DFT results

Within GGA-PBEsol, Pb2GeSiO8 in P-4m2 (at the lattice parameters of Sn2GeSiO8) is found to have a calculated band gap of 1.47 eV.
SiGe in Pmma was studied in PET-OMAD-S (machine-learned potential), where its volume equals 21.2 Å³ per atom.
wurtzite silicon carbide (B4-type starting model) was studied in GLLB-SC, where its calculated band gap equals 3.86 eV. Measurements on it find a band gap of 3.3 eV (2H, indirect).
Within LAK, HfTiS4 in I-4m2 (+1.5% biaxial strain in the (100) plane) is found to have an energy relative to the unstrained cell of 2.992 meV/atom and a mean in-plane stress, positive in tension of 1.472 GPa.
ZrHf3S3Se5 in P3m1 (ε_biax = +1.2% in the (0001) plane) was studied in PBE+D3(BJ), where its volume equals 23.7 Å³ per atom.
PtPdRb4C4 in C2/m was studied in rSCAN, where its calculated smallest direct gap equals 1.433 eV.
InF3 in Pm-3m was studied in PET-MAD-S 1.6 (machine-learned potential), where its bulk modulus equals 100 GPa.
Ag3Ca3AsP2 in P-62m (P-62m ordering, 44% unlike pairs) was studied in r²SCAN, where its volume equals 20.4 Å³ per atom.